Simulation summary

Calculations on Mo$_{2}$ReSSe$_{5}$ (#8) (ε$_{biax}$ = -1.6% in the (001) plane) with r2SCAN+rVV10 yield a density of states within about 0.2 eV of the Fermi level of 0.436 states/eV per atom, an energy relative to the unstrained cell of 5.114 meV/atom and a mean in-plane stress, positive in tension of -2.626 GPa.
Calculations on Ge$_{2}$BiInSe$_{5}$ (#8) with HSE06 yield a calculated smallest direct gap of 1.213 eV and a hole mass (harmonic mean over directions) of 0.277 m_e.
Calculations on aluminum arsenide (AlAs) (#136) (uniaxial strain ∥ [110]: -3.6%, transverse dimensions constant) with rSCAN yield a calculated smallest direct gap of 1.585 eV. Measurements on unstrained AlAs (F-43m) find a smallest direct gap of 3.13 eV (Γ point).
Calculations on Sr$_{2}$Bi$_{3}$ (#71) (same cell size and shape as Ba$_{2}$Bi$_{3}$) with PET-OMat-S (machine-learned potential) yield a lowest optical phonon at the zone centre (negative if imaginary) of 41.93 cm⁻¹.
Calculations on NaGaS2 (P-3m1) (on the lattice of NaAlS2) with WC yield a calculated smallest direct gap of 1.896 eV.
Calculations on GaAl$_{3}$N$_{3}$P (#38) with PET-OMat-S (machine-learned potential) (remark: without LO-TO splitting) yield a highest zone-center phonon frequency of 584 cm-1.
Calculations on Zr2Ti2CoIrSi4 (C222) with HSE06 yield a net magnetic moment of 0.23 μB/atom.
Calculations on AgHfNbO$_{5}$ (#15) with r2SCAN yield a lowest optical phonon at the zone centre (negative if imaginary) of -55.09 cm⁻¹, a mean electronic relative permittivity of 3.980 and a long-wavelength refractive index (mean over directions) of 1.995.
Calculations on PtRhIn$_{2}$ (#123) with HSE06 yield a calculated band gap of 0.00 eV.
Calculations on KGaTe$_{2}$ (#140) with SCAN yield a mean electron effective mass of 0.30 m_e.
Calculations on TiNi$_{2}$ (#227) with HISS+SOC yield a volume of 12.0 Å³/atom.
Calculations on fluorine (F) (#12) (external pressure of 4.5 GPa) with PBEsol+D3(BJ) yield a calculated smallest direct gap of 1.526 eV.
Calculations on MnSnF6 (R-3) with HSE06 (remark: not the ground state) yield a net magnetic moment of 0.62 μB/atom.
With HSE06, we obtain for bct indium (uniaxial strain ∥ [001]: +2%, transverse dimensions constant) a density of states within about 0.2 eV of the Fermi level of 0.371 states/eV per atom and a mean Fermi velocity of 17.50 10⁵ m/s.
Calculations on Ta$_{3}$Nb$_{4}$ (#139) ((110) in-plane biaxial strain of +1.5%, no out-of-plane cell relaxation) with r2SCAN+D3(BJ) yield a density of states within about 0.2 eV of the Fermi level of 1.446 states/eV per atom, an energy relative to the unstrained cell of 10.21 meV/atom and a mean in-plane stress, positive in tension of 5.816 GPa.
Calculations on chalcopyrite cadmium germanium phosphide (ε$_{biax}$ = -1% in the (110) plane) with HSE06 yield a lattice constant a of 5.754 Å, a lattice constant c of 10.73 Å, a density of 4.618 g/cm³, a mean distance to the nearest neighbour of 2.380 Å, a shortest distance from Ge to its first shell of neighbours of 2.323 Å and a longest distance from Ge to its first shell of neighbours of 2.331 Å. In experiments on unstrained CdGeP2 (chalcopyrite, I-42d), a = 5.741, c = 10.775 Å (298 K) and the density is 4.48 g/cm³.